Si(111) surface with every top-layer atom capped by a single H, recoil ejection of SiH from the surface, kick 25° from the outward normal at a random open azimuth to the group SiH as a whole, which has 3 Si-Si bonds to the surface and whose Si lies 1.50 Å below the highest atom, 1.15 nm² cell at 0 K, one trajectory after a recoil of 10.03 eV by r²SCAN molecular dynamics → magnetic moment within the SiH's atomic spheres (at 93.36 fs) 0.25 μB, magnetic moment within the SiH's atomic spheres (at 119.26 fs) 0.26 μB, magnetic moment within the SiH's atomic spheres (at 149.94 fs) 0.28 μB